{"compound": "gaseous Ru(MeCp)", "system": "name: (methylcyclopentadienyl)ruthenium", "method": "binary-encounter-Bethe (BEB) theory on Hartree-Fock orbitals with an ωB97M-V threshold", "remark": "not checked against measurements; Hartree-Fock's electronic state may differ from DFT's", "maximum total ionisation cross section by electron impact [Å²]": 20.7, "electron energy at the peak of the ionisation cross section [eV]": 72}
{"compound": "indium gallium zinc oxide (ZnInGaO₄)", "space_group": "R3m, #160", "system": "substitutional selenium on the oxygen site, ordered configuration, O site (1 Ga, 3 Zn neighbors), charge state q = 0, n_def = 1 × 10²⁰ cm⁻³", "method": "r2SCAN + T-matrix and Boltzmann transport", "remark": "this method missed its lab check; the real, disordered material conducts heat much less well", "mean defect-induced phonon scattering rate at 0.5 THz [ns⁻¹]": 0.013, "mean defect-induced phonon scattering rate at 1 THz [ns⁻¹]": 0.30, "mean defect-induced phonon scattering rate at 1.5 THz [ns⁻¹]": 3.5, "mean defect-induced phonon scattering rate at 2 THz [ns⁻¹]": 81, "mean defect-induced phonon scattering rate at 3 THz [ns⁻¹]": 64, "mean defect-induced phonon scattering rate at 4 THz [ns⁻¹]": 69}
{"compound": "clean (111) surface of rhodium", "system": "surface Rh atom (bonded to 9 Rh, and to S of the adsorbate; 0.1 Å above the adsorbate-free surface's top heavy atom; one of 3 alike) beside adsorbed atomic S, adsorbed at a surface density of 1.01 × 10¹⁴ per cm²", "method": "PBEsol ΔSCF on r2SCAN+rVV10 geometries", "EB(Rh 3d5/2) (EF = 0, calibrated to one experimental line) [eV]": 307.04, "ΔBE(Rh 3d5/2) vs. the substrate peak [eV]": -0.18}
{"compound": "dissociation step *CHCCHCHCCHC → *CCHCHCCHC + *CH on the (101̄1) facet of Ru", "method": "rev-vdW-DF2", "remark": "this method missed its lab check; no saddle, as the path falls straight to the products", "energy barrier of the proposed pathway from the adsorbed reactant [eV]": 0.22}